Cd substituting for In in Pt9ZnIn2 in P4/mmm (1 in 4) was studied in r²SCAN, where its cell length a equals 3.980 Å, its unit cell dimension c equals 11.88 Å, its average distance from the dopant site to its 12 nearest neighbors equals 2.837 Å and its lattice volume change on a per-atom basis equals -0.130 %.
Ni5AlS2 in I4/mmm was studied in r2SCAN+rVV10, where its cell length a equals 3.511 Å, its unit cell dimension c equals 17.32 Å, its crystallographic density Dx equals 5.981 g/cm3, its ⟨dNN⟩ equals 2.253 Å and its average distance between S and its 4 nearest neighbours equals 2.177 Å.
The point defect Li_Zn in Zn3Ga2Se6 in R3, #146 (1-in-9 replacement) was studied in r²SCAN, where its cell length a equals 6.887 Å, its unit cell dimension c equals 19.30 Å, its average distance from the dopant site to its 4 nearest neighbors equals 2.479 Å and its lattice volume change on a per-atom basis equals 0.134 %.
Within r²SCAN, Cd substituting for Li in Li2BaMg2Si2 in R-3m (1 in 14) is found to have a cell length a of 4.566 Å, a unit cell dimension c of 26.27 Å, an average distance from the dopant site to its 6 nearest neighbors of 2.806 Å and a lattice volume change on a per-atom basis of 0.265 %.
The point defect H_O (site 1 of 2) in paramontroseite vanadium dioxide in Pnma, #62 (1-in-16 replacement) was studied in r²SCAN, where its cell length a equals 9.339 Å, its cell length b equals 2.867 Å, its unit cell dimension c equals 4.777 Å, its average distance from the dopant site to its 3 nearest neighbors equals 2.025 Å and its lattice volume change on a per-atom basis equals 1.015 %.
La6ZrO12 in R-3 was studied in r²SCAN, where its cell length a equals 10.43 Å and its unit cell dimension c equals 9.905 Å.
The point defect Ag_Mn in MnFe2Al in I4/mmm, #139 (1-in-8 replacement) was studied in PBEsol, where its cell length a equals 3.983 Å, its unit cell dimension c equals 5.626 Å, its average distance from the dopant site to its 8 nearest neighbors equals 2.504 Å and its lattice volume change on a per-atom basis equals 1.893 %.
ordered Sn0.3125Ge0.6875 in P-4m2, #115 was studied in r²SCAN, where its cell length a equals 4.220 Å and its unit cell dimension c equals 23.87 Å.